DFT results

* intermetallic Ta₂RhGa₃ (space group P6₃/mmc): DFT (r2SCAN) C_abs/V of a small sphere in water (400–700 nm) 13 μm²/μm³, C_abs/V of a small sphere in water (700–1350 nm) 4.8 μm²/μm³
* intermetallic VFeNiRh (space group Pmmm): DFT (r2SCAN) V-site V_zz -0.92 ×10²¹ V/m², V-site field-gradient asymmetry parameter 0.69, size of the V NMR quadrupolar coupling C_Q 1.15 MHz, highest zero-field quadrupole resonance frequency of the V nuclei 0.235 MHz, Fe-site V_zz -2.06 ×10²¹ V/m², Fe-site field-gradient asymmetry parameter 0.06
* Pr₃MoO₇ (praseodymium molybdenum oxide) (space group P2₁2₁2₁): r2SCAN+U number of 5d electrons per praseodymium atom in filled states 1.2, occupied Pr 5d band center relative to the valence band maximum -3.33 eV, number of 4d electrons per molybdenum atom in filled states 3.5, occupied Mo 4d band center relative to the valence band maximum -4.62 eV, number of 2p electrons per oxygen atom in filled states 4.9, occupied O 2p band center relative to the valence band maximum -3.02 eV
* Rb2MgZnF6 (space group P4/mmm): DFT (r2SCAN) mean Bader basin volume V_Bader of Rb 21.1 Å3, mean Bader basin volume V_Bader of Mg 4.6 Å3, mean Bader basin volume V_Bader of Zn 8.6 Å3, mean Bader basin volume V_Bader of F 13.5 Å3